Computed values

When the point defect Va(Pd)⁰ in cubic YRhPdIn (space group F-43m, #216) (32-atom host supercell) is calculated with DFT-r2SCAN, the mean outward NN displacement Δr around the defect is -0.062 Å and the maximum host-atom displacement is 0.141 Å.
When Ag7InSn2 (space group C2/m) is calculated with DFT-r2SCAN, the average nearest-neighbor distance around Sn (CN = 12) is 3.042 Å and the average nearest-neighbor distance around In (CN = 12) is 2.978 Å.
When rhombohedral Ca4Zn3Sn (space group R-3m, #166) is calculated with HISS, the theoretical band-gap energy is 0.00 eV.
We ran r²SCAN+rVV10+SOC on Ge4SSe2Te (space group Pm) and found that its formation energy from the elements is -0.17 eV atom⁻¹.